First-principles data

Q: What does r2SCAN give for NaMg2GaS4 [I-42m]?
A: The hole mass (in the ab plane) is 2.6 m_e and the hole mass (along c) is 2.5 m_e.

Task: estimate the r2SCAN result for monoclinic NbHfBi3O9 [#4].
Answer: hole mass (along a) 1.7 m_e and hole mass (along b) 4.2 m_e

Q: What does r2SCAN+rVV10 give for K3Tm2ScSe6 [C2/m]?
A: The hole mass (along b) is 0.47 m_e, the hole mass (along a) is 0.47 m_e and the hole mass (normal to the ab plane) is 3.2 m_e.

Q: What does r2SCAN give for SrGeTeO6 [P-31c]?
A: The hole mass (in the ab plane) is 7.9 m_e and the hole mass (along c) is 5.8 m_e.

Q: What does r2SCAN give for tetragonal RhRb2Br2F4 [#139]?
A: The hole mass (in the ab plane) is 3.4 m_e and the hole mass (along c) is 1.8 m_e.

Q: What does r2SCAN give for triclinic InRbAs2O7 [#2]?
A: The hole mass (at 19° from [011]) is 17 m_e.

Task: estimate the r2SCAN+U+rVV10 result for LiTl2MoCl6 [R-3m].
Answer: hole mass (in the ab plane) 3.6 m_e and hole mass (along c) 23 m_e

Task: estimate the r2SCAN result for Cs2SrMgF6 [P4/mmm].
Answer: hole mass (in the ab plane) 16 m_e